* zinc-blende Si0.5Ge0.5, (B_Ge–V_Si) defect complex, ordered alloy phase, net charge 0, trigonal (C3v) defect symmetry: PBEsol at r²SCAN's lattice (remark: may depend on the cell's size and k-points) mean distance from B to 3 Si neighbours (for the defect's B) 2.023 Å